Computed values

When the reaction SiCl4(g) → SiCl3* + Cl* (dissociative adsorption) at the two atoms of one dimer (bare Si and bare Si) on otherwise H-covered Si(001)-2×1 (2.36 nm² cell) is calculated with transition-state theory on HSE06-D3(BJ)//r²SCAN+rVV10 (remark: r2SCAN+rVV10 missed its lab check on barriers), the lg(k/s⁻¹), adsorbed state → TS, at 800 °C is 10.7 and the lg(k/s⁻¹), adsorbed state → TS, at 1000 °C is 10.9.
When the reaction O-HfCl3* + iPrOH → O-HfCl2(OiPr)* + HCl (co-reactant's ligand exchange; following O-H* + HfCl4 → O-HfCl3* + HCl; the grafted Hf is bonded to one O and one OH of the surface) on α-cristobalite SiO2(101) with 4.9 Q3 silanols (single Si-OH) per nm² (in-plane supercell area 1.63 nm²) is calculated with transition-state theory on rev-vdW-DF2//r²SCAN+rVV10 (remark: r2SCAN+rVV10 missed its lab check on barriers; the products lie above the transition state), the lg(k/s⁻¹), adsorbed state → TS, at 400 °C is 7.2.
We ran transition-state theory on r²SCAN+rVV10 on the reaction SiH2* → Si* + H2(g) (elimination from an adsorbed fragment; the group's H leaves with one of its own H atoms) bridging the two atoms of one dimer (Ge and Ge) on otherwise H-passivated Si(001)-2×1 surface with Ge as the topmost atomic layer (in-plane supercell area 2.36 nm²) (remark: not checked against measurements; a higher saddle may lie on the way) and found that its log10 of the rate coefficient for crossing the barrier, in s⁻¹, at 400 °C is -0.2, its log10 of the rate coefficient for crossing the barrier, in s⁻¹, at 600 °C is 2.8, its log10 of the rate coefficient for crossing the barrier, in s⁻¹, at 800 °C is 4.7 and its log10 of the rate coefficient for crossing the barrier, in s⁻¹, at 1000 °C is 6.0.